Computed values

We ran r²SCAN shifted to the HSE06 gap on V₃SbO₉ in Cc, monoclinic and found that its RI (λ = 589 nm, ⊥ ab plane) is 2.14, its refractive index along the b axis at 589 nm is 2.18 and its refractive index at 589 nm for light polarized along a is 2.27. We ran r²SCAN shifted to the HSE06 gap on ThH2Po in Pmmn and found that its refractive index at 589 nm for light polarized along a is 4.31, its refractive index along the b axis at 589 nm is 4.53 and its refractive index along the c axis at 589 nm is 5.65. We ran r²SCAN+rVV10 shifted to the HSE06 gap on Cs₄Ag₂SbP in Amm2, orthorhombic and found that its refractive index at 589 nm for light polarized along a is 3.39, its refractive index along the b axis at 589 nm is 2.63 and its refractive index along the c axis at 589 nm is 3.50. We ran r²SCAN shifted to the HSE06 gap on AgGaS2 in Pmn21 and found that its refractive index at 589 nm for light polarized along a is 2.67, its refractive index along the b axis at 589 nm is 2.95 and its refractive index along the c axis at 589 nm is 2.91. Measurements on AgGaS2 (I-42d) find a refractive index of 2.34 (single crystal, at 10600 nm, in the basal plane, 293 K) and a refractive index of 2.505 (single crystal, at 633 nm, along c). When Sr₃LuCrO₆ in R3̄c, rhombohedral is calculated with r²SCAN+U shifted to the HSE06 gap, the ordinary-ray index of refraction at a wavelength of 589 nm is 1.95 and the refractive index along the c axis at 589 nm is 2.05. We ran r²SCAN shifted to the HSE06 gap on Egyptian blue (CaCuSi₄O₁₀) and found that its ordinary-ray index of refraction at a wavelength of 589 nm is 1.60 and its refractive index along the c axis at 589 nm is 1.56. Experimentally, it has a refractive index of 1.633 (cuprorivaite, at 589 nm, in the basal plane) and a refractive index of 1.59 (cuprorivaite, at 589 nm, along c). When AcCrO4 in I41/amd is calculated with r²SCAN+U shifted to the HSE06 gap, the ordinary-ray index of refraction at a wavelength of 589 nm is 2.00 and the refractive index along the c axis at 589 nm is 2.13. We ran r²SCAN shifted to the HSE06 gap on La₄NS₃Cl₃ in P6₃mc, hexagonal and found that its ordinary-ray index of refraction at a wavelength of 589 nm is 2.34 and its refractive index along the c axis at 589 nm is 2.38. We ran r²SCAN+U shifted to the HSE06 gap on K₂U₃WO₁₂ in P1̄, triclinic and found that its refractive index at 589 nm at 31° to the c axis is 1.99, its refractive index at 589 nm at 59° to the c axis is 2.01 and its refractive index at 589 nm in a direction 54° from the b axis is 2.01. When Sr₂BiNbO₆ in P4mm, tetragonal is calculated with r²SCAN shifted to the HSE06 gap, the ordinary-ray index of refraction at a wavelength of 589 nm is 2.18 and the refractive index along the c axis at 589 nm is 2.24. We ran r²SCAN+U shifted to the HSE06 gap on Li₅NiSi₂O₈ in C2, monoclinic and found that its refractive index at 589 nm in a direction 36° from the a axis is 1.76, its refractive index at 589 nm at 35° to the c axis is 1.89 and its refractive index along the b axis at 589 nm is 1.94. When RbK₂OBr in P4/mmm, tetragonal is calculated with r²SCAN+rVV10 shifted to the HSE06 gap, the ordinary-ray index of refraction at a wavelength of 589 nm is 1.77 and the refractive index along the c axis at 589 nm is 1.74. When Cs2Sr(TeO3)2 in R-3m is calculated with r²SCAN shifted to the HSE06 gap, the ordinary-ray index of refraction at a wavelength of 589 nm is 1.88 and the refractive index along the c axis at 589 nm is 1.74. We ran r²SCAN shifted to the HSE06 gap on LuBi₂O₄Br in P4/mmm, tetragonal and found that its ordinary-ray index of refraction at a wavelength of 589 nm is 2.40 and its refractive index along the c axis at 589 nm is 2.32. When Rb₂BeSiO₄ in Fddd, orthorhombic is calculated with r²SCAN shifted to the HSE06 gap, the refractive index at 589 nm for light polarized along a is 1.58, the refractive index along the b axis at 589 nm is 1.58 and the refractive index along the c axis at 589 nm is 1.57. When TlBeCl₃ in C2/m, monoclinic is calculated with r²SCAN shifted to the HSE06 gap+SOC, the refractive index at 589 nm in a direction 32° from the a axis is 1.93, the refractive index at 589 nm at 34° to the c axis is 1.95 and the refractive index along the b axis at 589 nm is 1.96. When C₇H₈S₃ in P2₁2₁2₁, orthorhombic is calculated with r²SCAN+rVV10 shifted to the HSE06 gap, the refractive index at 589 nm for light polarized along a is 1.99, the refractive index along the b axis at 589 nm is 1.88 and the refractive index along the c axis at 589 nm is 1.86. We ran r²SCAN+U shifted to the HSE06 gap on K₂UBr₄F₂ in C2/m, monoclinic and found that its refractive index at 589 nm at 44° to the c axis is 1.65, its refractive index at 589 nm in a direction 34° from the a axis is 1.75 and its refractive index along the b axis at 589 nm is 1.78. We ran r²SCAN shifted to the HSE06 gap+SOC on Bi₂InNbO₇ in Imma, orthorhombic and found that its refractive index at 589 nm for light polarized along a is 2.73, its refractive index along the b axis at 589 nm is 2.66 and its refractive index along the c axis at 589 nm is 2.64. We ran r²SCAN+rVV10 shifted to the HSE06 gap on CuOF₂ in C2/m, monoclinic and found that its refractive index at 589 nm in a direction 45° from the a axis is 1.44, its refractive index at 589 nm in a direction 27° from the b axis is 1.61 and its refractive index at 589 nm at 38° to the c axis is 1.62. When Rb₂NaNbTe₄ in I4̄2m, tetragonal is calculated with r²SCAN+rVV10 shifted to the HSE06 gap, the ordinary-ray index of refraction at a wavelength of 589 nm is 3.09 and the refractive index along the c axis at 589 nm is 3.15. We ran r²SCAN+rVV10 shifted to the HSE06 gap on Li4PmTm3Te8 in R-3m and found that its ordinary-ray index of refraction at a wavelength of 589 nm is 3.25 and its refractive index along the c axis at 589 nm is 2.97. We ran r²SCAN shifted to the HSE06 gap on Sr₂CaMoO₆ in C2/m, monoclinic and found that its refractive index along the b axis at 589 nm is 2.18, its refractive index at 589 nm at 21° to the c axis is 2.19 and its refractive index at 589 nm in a direction 55° from the a axis is 2.21. When KRuCl₄ in P1̄, triclinic is calculated with r²SCAN+rVV10 shifted to the HSE06 gap, the refractive index at 589 nm in a direction 37° from the a axis is 1.95, the refractive index at 589 nm at 48° to the c axis is 2.06 and the index of refraction at 589 nm along another principal axis inclined at 48° to c is 2.26. We ran r²SCAN+rVV10 shifted to the HSE06 gap on CsCu₂I₃ in Cmcm, orthorhombic and found that its refractive index at 589 nm for light polarized along a is 2.12, its refractive index along the b axis at 589 nm is 2.15 and its refractive index along the c axis at 589 nm is 2.15. We ran r²SCAN+rVV10 shifted to the HSE06 gap on P4N4F8 in P21/c and found that its refractive index at 589 nm in a direction 25° from the a axis is 1.49, its refractive index along the b axis at 589 nm is 1.54 and its refractive index at 589 nm at 44° to the c axis is 1.58. Experiment gives P4N4F8 (P21/c) a refractive index of 1.463 (monoclinic, single crystal, greatest principal value). We ran r²SCAN shifted to the HSE06 gap on K₂RhTe₃O₁₂ in R3̄m, rhombohedral and found that its ordinary-ray index of refraction at a wavelength of 589 nm is 1.86 and its refractive index along the c axis at 589 nm is 1.53. When HgInSCl in R3m, rhombohedral is calculated with r²SCAN+rVV10 shifted to the HSE06 gap, the ordinary-ray index of refraction at a wavelength of 589 nm is 2.80 and the refractive index along the c axis at 589 nm is 2.91. We ran r²SCAN shifted to the HSE06 gap on Fr₃CmSb₂O₆ in P3̄m1, trigonal and found that its ordinary-ray index of refraction at a wavelength of 589 nm is 2.02 and its refractive index along the c axis at 589 nm is 1.94. When RbSrZnCl₅ in C2/c, monoclinic is calculated with r²SCAN+rVV10 shifted to the HSE06 gap, the refractive index at 589 nm nearly normal to the bc plane is 1.62, the refractive index at 589 nm at 7° to the c axis is 1.63 and the refractive index along the b axis at 589 nm is 1.64. When In4Se3 in Pnnm is calculated with r²SCAN+rVV10 shifted to the HSE06 gap, the refractive index at 589 nm for light polarized along a is 4.46, the refractive index along the b axis at 589 nm is 4.17 and the refractive index along the c axis at 589 nm is 3.90. When MnMoS4 in Cmm2 is calculated with r²SCAN+rVV10 shifted to the HSE06 gap, the refractive index at 589 nm for light polarized along a is 4.63, the refractive index along the b axis at 589 nm is 3.32 and the refractive index along the c axis at 589 nm is 4.28.